{"compound": "sapphire (aluminium oxide)", "system": "Ni replacing Al, charge -2, spin 1/2, about C1 symmetry, nucleus: Al with 6 O at 1.81 to 2.07 Å, 2.76 Å from the atom with the most spin", "method": "HSE06", "remark": "the sign means little, as η is near 1", "e²qQ/h of ²⁷Al [MHz]": 2.90, "η": 0.99}
{"compound": "wurtzite AlN", "space_group": "P63mc", "system": "Be on Al's site next to a vacancy of Al, charge -1, spin 3/2, about Cs symmetry, nucleus: Al with 4 N at 1.87 to 1.89 Å, 5.02 Å from the atom with the most spin", "method": "PBEsol on HSE06 geometries", "remark": "a state with opposed spins is lower; the ground state is unsure; the sign means little, as η is near 1", "e²qQ/h of ²⁷Al [MHz]": -2.91}